First-principles data

Formula	Space group	Case	Functional	Remark	Result
clean Cu(100)	-	O atom (in C5MoO5; bonded to C; one of 5 alike) of reacted Mo(CO)6 (split into C5MoO5 (on Cu) and CO (on Cu)), adsorption density 0.99 nm⁻²	PBEsol ΔSCF on r2SCAN+rVV10 geometries	not checked against measurements; other products may be lower	core-level O 1s binding-energy shift (relative to O bonded to C in gaseous hexacarbonylmolybdenum, after adding the adsorbate-free surface's work function) -2.97 eV
clean m-HfO₂(1̄11)	-	ligand transfer O* + Htfac → O-H* + tfac* (tfac = trifluoroacetylacetonate), which hands tfac to a top Hf atom (originally bonded to 6 O), surface unit cell of 1.31 nm²	r2SCAN+rVV10	-	zero-point correction to the adsorption energy before reaction 0.01 eV; zero-point correction to the reaction energy (from the separated reactants to the product) -0.01 eV
polar orthorhombic (Pca21) ZrO2 with Be on 3.12% of the cation sites and compensating vacancies on 1.56% of the O sites	-	clamped to the polar phase's (001) plane at -2% biaxial strain, in its own lowest orientation, one quasi-random Zr31BeO63 cell	r²SCAN	not checked against measurements	shortest edge of the pseudocubic cell 4.987 Å; middle edge of the pseudocubic cell 5.180 Å; longest edge of the pseudocubic cell 5.282 Å
germanium monotelluride	R3m, rhombohedral	polar rhombohedral structure, shear on the (011̄1̄) plane along [101̄1], other stress components relaxed	r²SCAN	-	shortest Ge-Te distance (among the unstrained crystal's neighbours, at the highest stress) 2.8 Å; longest Ge-Te distance (among the unstrained crystal's neighbours, at the highest stress) 3.35 Å
amorphous Ga-Zn-O with Ga:Zn = 2:1	-	Ga atom (bonded to 4 O; 2.37 Å from the defect) at interstitial H (charge +1; as a hydroxyl; nearest metals Ga at 2.4 Å, Zn at 2.5 Å, Ga at 2.5 Å, Ga at 2.6 Å and Zn at 3.3 Å)	r²SCAN	such values missed their lab check; a learned potential made the glass	quadrupole coupling C_Q of ⁷¹Ga 18.0 MHz; field-gradient asymmetry η 0.79
MoCo₂B₄	Immm, orthorhombic	-	r²SCAN	not checked against measurements	Fermi surface area summed over both spins 20.9 Å⁻²; mean Fermi velocity 4.66 ×10⁵ m/s; density of states at the Fermi level 0.254 states/(eV atom)
bixbyite In2O3	Ia-3	Mo on In's site next to interstitial F, in its lowest form at each charge	r²SCAN	the supercell may bias an open shell's anisotropy; not checked against measurements	lowest principal value of the elastic dipole (positive if it expands the crystal) (charge 0) -0.7 eV; middle principal value of the elastic dipole (positive if it expands the crystal) (charge 0) 2.2 eV; highest principal value of the elastic dipole (positive if it expands the crystal) (charge 0) 2.9 eV
clean NiSi(010) surface (indexed in Pnma with b as the shortest axis)	-	C atom (bonded to 3 H and N; one of 8 alike) of intact adsorbed Hf(NMe2)4, adsorption density 0.44 nm⁻²	RPBE ΔSCF on r2SCAN+rVV10 geometries	not checked against measurements; the thin slab distorts; the surface is metastable, as it has a lower form; partly dissociated, with a bond stretched by over 18%; a charge-transfer final state, so the main line may lie higher	core-level C 1s binding-energy shift (relative to C bonded to 3 H and N in gaseous Hf(NMe2)4, a mean over 8 such atoms, after adding the adsorbate-free surface's work function) -0.26 eV
the gas-phase dissociative ionization e⁻ + TaF4(NCO) → TaF3(NCO)⁺ + F + 2 e⁻	-	-	CCSD(T)//ωB97X-D3(BJ)	not checked against measurements	thermochemical threshold energy at 0 K 13.11 eV
gas-phase abstraction Rh(acac)3 + CH3 → Rh(CH3C(O)CHC(CH2)O)(acac)2 + CH4	-	acac: acetylacetonate	transition-state theory with Eckart tunneling on PBE0-D3(BJ)//ωB97X-D3(BJ)	not checked against measurements	log10 of the rate constant in cm³ molecule⁻¹ s⁻¹ (100 °C, high-pressure limit) -15.7; log10 of the rate constant in cm³ molecule⁻¹ s⁻¹ (200 °C, high-pressure limit) -15.2; log10 of the rate constant in cm³ molecule⁻¹ s⁻¹ (300 °C, high-pressure limit) -14.8; log10 of the rate constant in cm³ molecule⁻¹ s⁻¹ (400 °C, high-pressure limit) -14.5
wurtzite AlN	P63mc	Ti on Al's site next to Y on Al's site, charge 0, spin 1/2, about Cs symmetry, nucleus: Al with 4 N at 1.84 to 1.91 Å, 3.22 Å from the atom with the most spin, mean of 2 alike	r2SCAN on HSE06 geometries	-	quadrupole coupling eQVzz/h of ²⁷Al 3.49 MHz; net spin on the atom (in its Voronoi cell) 0.005 electrons
wurtzite gallium(III) nitride	P6₃mc, hexagonal	complex of Sc incorporated on the Ga sublattice and an interstitial F atom (Sc_Ga–Fᵢ), charge 0, spin 1/2, about Cs symmetry, nucleus: Ga with 4 N at 1.94 to 1.95 Å, 4.15 Å from the atom with the most spin, mean of 2 alike	HSE	this charge is never the stable one; the isotropic part lacks core polarization	isotropic ⁶⁹Ga hyperfine coupling a -2.97 MHz; axial ⁶⁹Ga hyperfine coupling b (A∥ = a + 2b) 1.62 MHz
clean Mo(110)	-	one impact of a neutral 25 eV He atom, normally incident on a substrate at 0 K, aimed 0.1 Å off the outermost molybdenum atom, along a line 0.10 Å from top-layer molybdenum and 1.47 Å from molybdenum 2.1 Å beneath the top, depths from the outermost substrate atom, negative on the vacuum side	r2SCAN molecular dynamics	one trajectory, not a mean	kinetic energy of the projectile (at 0.4 fs) 24.98 eV; kinetic energy of the projectile (at 2.2 fs) 24.92 eV; kinetic energy of the projectile (at 4.1 fs) 24.77 eV; kinetic energy of the projectile (at 6 fs) 22.73 eV; kinetic energy of the projectile (at 8.5 fs) 0.29 eV; kinetic energy of the projectile (at 9.6 fs) 11.66 eV
the reaction cyclo[CCHCHCHCH]* → cyclo[CCCHCHCH]* + H* on Sc/Si-terminated ScSi(010) (axes c < a < b)	-	-	harmonic transition-state theory on r2SCAN+rVV10//rev-vdW-DF2	the same calculation in rev-vdW-DF2 missed its lab check on barriers	log10 of the forward rate constant in s⁻¹ (200 °C) 2.1; log10 of the forward rate constant in s⁻¹ (300 °C) 4.1; log10 of the forward rate constant in s⁻¹ (400 °C) 5.5; log10 of the backward rate constant in s⁻¹ (300 °C, per site at unit coverages) 3.2
hexagonal La2O3	P-3m1	Hf on La's site next to Si on La's site, charge +2, at a 4-fold site of O, C1 but nearly Cs symmetry	PBEsol at r2SCAN's lattice	-	mean distance from Si to 4 O neighbours (for the defect's Si) 1.671 Å
an extra Sn atom in amorphous MoN	-	relaxed from the largest voids, mean over sites	PBEsol on r2SCAN geometries	the same calculation in r2SCAN missed its lab check; a learned potential made the glass; other atoms move most in some hops; some hops don't start from their lowest state; single hops understate the barrier to diffusion	barrier of the easiest single hop 1.84 eV; solution energy at the easiest hop's saddle (against bulk Sn) 2.92 eV
TaAl3	I4/mmm	D022 structure, in hydrostatic tension	r²SCAN	-	strain energy (at 0.8% mean linear strain) 4.0 meV/atom; strain energy (at 2% mean linear strain) 23.9 meV/atom; strain energy (at 4% mean linear strain) 89.7 meV/atom; strain energy (at 6% mean linear strain) 190.2 meV/atom; strain energy (at 8% mean linear strain) 318.6 meV/atom; strain energy (at 10% mean linear strain) 469.4 meV/atom
the reaction SiH3Cl* → SiH2Cl* + H* on Si-terminated tetragonal WSi2(112) precovered with 9.6 Si per nm²	-	1.24 nm² cell	harmonic transition-state theory on RPBE//rev-vdW-DF2	the surface itself rearranges	log10 of the backward rate constant in s⁻¹ (300 °C, per site at unit coverages) 2.3; log10 of the reaction probability per collision from the gas (300 °C) -8.4
amorphous Ga-Zn-O with Ga:Zn = 1:1	-	O atom (neighbours Ga at 1.82 Å (which has 4 O), Ga at 1.93 Å (5 O), Zn at 2.01 Å (4 O); 1.91 Å from the defect) at an O vacancy (charge +2; the missing O was bonded to 2 Ga and 1 Zn; nearest metals Zn at 2.1 Å, Ga at 2.1 Å, Ga at 2.5 Å, Ga at 3.1 Å and Ga at 3.7 Å)	HSE06 ΔSCF on r2SCAN geometries	not checked against measurements; a learned potential made the glass; includes a lasting rearrangement of the glass; without the cell's charged background, about 0.2 eV higher per unit of positive charge	core-level O 1s binding-energy shift (relative to its element's mean in the defect-free film) 0.27 eV
titanium disilicide	Cmcm, orthorhombic	Ta dissolved, Δμi ≤ 0 and vacancy E_f ≥ 0 as the only bounds on the rich limits, no limits from other compounds	PBEsol on r2SCAN geometries	the same calculation in r2SCAN missed its lab check; this route is in doubt	equilibrium activation energy of diffusion by Ti vacancies, from its most stable site (Ti-rich) 8.82 eV; equilibrium activation energy of diffusion by Ti vacancies, from its most stable site (Si-rich) 6.46 eV
amorphous In-Zn-O with In:Zn = 5:1	-	Zn atom (bonded to 4 O; 3.80 Å from the defect) at an O vacancy (charge +2; the missing O was bonded to 3 In; nearest metals In at 2.3 Å, In at 2.5 Å, In at 3.2 Å, In at 3.6 Å and In at 3.7 Å)	r²SCAN	such values missed their lab check; a learned potential made the glass; includes a lasting rearrangement of the glass	quadrupole coupling C_Q of ⁶⁷Zn -25.7 MHz; field-gradient asymmetry η 0.78
scission of the Si-N bond of Si(NH₂)₂(OH)-NHSiH₃ (a Si3N4 model cluster) by HF₂⁻ in aqueous solution	-	associative attack at 1 molar etchant, with 6 more water molecules included explicitly	PBE0-D3(BJ)/SMD//B3LYP-D4	this method missed its lab check	Gibbs energy of the reactant complex relative to the separated reactants (25 °C) -2.9 kJ/mol; Gibbs energy of the first transition state relative to the separated reactants (Si-F forms, 25 °C) 20.7 kJ/mol; Gibbs energy of the first intermediate relative to the separated reactants (adduct, 25 °C) -31.6 kJ/mol; Gibbs energy of the second transition state relative to the separated reactants (3 H transfers, 25 °C) 26.8 kJ/mol; Gibbs energy of the second intermediate relative to the separated reactants (adduct, 25 °C) 14.9 kJ/mol; Gibbs energy of the third transition state relative to the separated reactants (Si-N breaks, 25 °C) 21.2 kJ/mol
wurtzite Al₀.₇₅Sc₀.₂₅N with Si on 8.33% of the cation sites and C on 8.33% of the anion sites	-	zero external stress, single Al₃₂Sc₁₂Si₄C₄N₄₄ SQS cell, concerted ferroelectric switching via layered hexagonal geometry	GGA-PBEsol	the same calculation in r2SCAN+rVV10 missed its lab check; real films switch at far lower fields	intrinsic coercive field from the path's steepest slope (forward) 14.6 MV/cm; intrinsic coercive field from the path's steepest slope (backward) 13.7 MV/cm
quartz (silicon dioxide)	P3₂21, trigonal	complex of S incorporated on the O sublattice and Sn incorporated on the Si sublattice (S_O–Sn_Si), charge -1, spin 1/2, about C1 symmetry, nucleus: Si with 4 O at 1.57 to 1.63 Å, 3.37 Å from the atom with the most spin	DD-PBE0 on HSE06 geometries	the isotropic part lacks core polarization	isotropic ²⁹Si hyperfine coupling a -7.64 MHz; axial ²⁹Si hyperfine coupling b (A∥ = a + 2b) -0.46 MHz